pre-reactive complex for the protonolysis reaction AlH(CH3O)(CH3) + CH3OH → AlH(CH3O)2 + CH4 in the gas phase, spin multiplicity 1
functional: ωB97X-D3(BJ)
r(H–C) for the bond made in the reaction: 3.66 Å
Mayer bond order of the new H–C bond made by the reaction: 0.00

product complex of the gas-phase protolysis Rh(CH2CHCHCH2)Cp + CH3OH → Rh(CH2CHCHCH2)(CH3O) + CpH, spin multiplicity 1
functional: ωB97X-D3(BJ)
r(H–C) for the bond made in the reaction: 1.10 Å
Mayer bond order of the new H–C bond made by the reaction: 0.93

saddle point for the gas-phase Ga(CH3)3 + CH3CH2OH → Ga(CH3CH2O)(CH3)2 + CH4 protonolysis reaction, along the singlet reaction coordinate
functional: ωB97X-D3(BJ)
H-C distance (forming bond): 1.43 Å
Mayer bond order of the developing hydrogen–carbon bond: 0.44

pre-reactive complex for the protonolysis reaction Al(C2H5)3 + CH3CH2OH → Al(CH3CH2O)(C2H5)2 + C2H6 in the gas phase, spin multiplicity 1
functional: ωB97X-D3(BJ)
r(H–C) for the bond made in the reaction: 2.94 Å
Mayer bond order of the new H–C bond made by the reaction: 0.00